Computed values

Crystal & System & Theory & Remark & Most stable defect charge state with the Fermi energy at the amorphous HfO2 valence-band edge [e] & Equilibrium charge state at E_F = E_C in a-HfO2 [e] \\
\hline
oxygen vacancy (V_O) close to the interface between amorphous HfO2 and amorphous SiO2 & 0.3 Å deep in a-HfO2, measured from interface 1 & HSE06 & one site in one model; shallow levels aren't counted; a lower structure may be missing & 2 & 0.00 \\